{"compound": "sinoite (Si2N2O)", "system": "(010)-plane biaxial strain: -1.5%", "method": "r2SCAN", "elastic strain energy [meV/atom]": 5.891, "average in-plane normal stress (+ tensile, − compressive) [GPa]": -5.302}
{"compound": "D019 Ni3In", "system": "+4.5% equibiaxial strain in (11-20), other strain components zero", "method": "HISS", "remark": "doubtful", "elastic strain energy [meV/atom]": -4.719, "average in-plane normal stress (+ tensile, − compressive) [GPa]": 5.515}
{"compound": "ordered In0.8Al0.2Sb0.6P0.4", "space_group": "Cm", "system": "(001)-plane biaxial strain: +0.5%", "method": "r2SCAN+D4", "elastic strain energy [meV/atom]": 0.389, "average in-plane normal stress (+ tensile, − compressive) [GPa]": 0.419}
{"compound": "Ca1 Cl1 O2 Sb1", "space_group": "P2_1/m", "system": "(001)-plane biaxial strain: -2%", "method": "PBEsol", "elastic strain energy [meV/atom]": 4.255, "average in-plane normal stress (+ tensile, − compressive) [GPa]": -1.852}
{"compound": "fluorite-type SrCl2", "system": "under uniaxial strain of -2.4% in the [110] direction", "method": "rev-vdW-DF2", "elastic strain energy [meV/atom]": 1.663, "uniaxial stress (tension positive) [GPa]": -0.757}
{"compound": "ordered In0.5Al0.5P0.5Sb0.5", "space_group": "R3m", "system": "under uniaxial strain of -1.2% in the [1-100] direction", "method": "MACE-MPA-0 (machine-learned potential)", "elastic strain energy [meV/atom]": 0.767, "uniaxial stress (tension positive) [GPa]": -0.732}
{"compound": "AlN", "space_group": "Fm-3m", "system": "-1% biaxial strain in the (110) plane", "method": "MEAM (force field)", "elastic strain energy [meV/atom]": 3.727, "average in-plane normal stress (+ tensile, − compressive) [GPa]": -7.157}
{"compound": "Cd2 Cs2 Po2 S1", "space_group": "C2/m", "system": "+3% strain along [001], no Poisson relaxation", "method": "PBEsol", "elastic strain energy [meV/atom]": 2.151, "uniaxial stress (tension positive) [GPa]": 0.596}
{"compound": "1T-PtS2", "space_group": "P-3m1", "system": "+3.38% shear strain between [1-100] and [0001]", "method": "rev-vdW-DF2", "elastic strain energy [meV/atom]": 1.903, "shear stress τ [GPa]": 0.943}
{"compound": "B1 Ga1 N1 P1", "space_group": "P3m1", "system": "(10-10)-plane biaxial strain: -4.5%", "method": "rev-vdW-DF2", "elastic strain energy [meV/atom]": 68.29, "average in-plane normal stress (+ tensile, − compressive) [GPa]": -21.73}
{"compound": "Ag1 Al1 S2", "space_group": "R-3m", "system": "(0001)-plane biaxial strain: +2%", "method": "WC", "elastic strain energy [meV/atom]": 6.308, "average in-plane normal stress (+ tensile, − compressive) [GPa]": 2.461}
{"compound": "Ag3 I4 Li1", "space_group": "I-42m", "system": "(001)-plane biaxial strain: +3%", "method": "r2SCAN", "elastic strain energy [meV/atom]": 2.562, "average in-plane normal stress (+ tensile, − compressive) [GPa]": 0.381}
{"compound": "AlB4N4P", "space_group": "R3m", "system": "+2.4% shear strain between [11-20] and [1-100]", "method": "HISS", "elastic strain energy [meV/atom]": 3.013, "shear stress τ [GPa]": 5.166}
{"compound": "Br4 I2 K2 Li1 Sc1", "space_group": "I4/m", "system": "(110)-plane biaxial strain: -1.5%", "method": "PBEsol", "elastic strain energy [meV/atom]": 1.644, "average in-plane normal stress (+ tensile, − compressive) [GPa]": -0.585}
{"compound": "In2GaP2As", "space_group": "I-4m2", "system": "+1.5% biaxial strain in the (001) plane", "method": "BEEF-vdW", "elastic strain energy [meV/atom]": 2.943, "average in-plane normal stress (+ tensile, − compressive) [GPa]": 1.228}
{"compound": "Co1 Cs2 F1 S2", "space_group": "P-3m1", "system": "under uniaxial strain of +2.25% in the [0001] direction", "method": "r2SCAN+rVV10", "elastic strain energy [meV/atom]": 3.232, "uniaxial stress (tension positive) [GPa]": 2.144}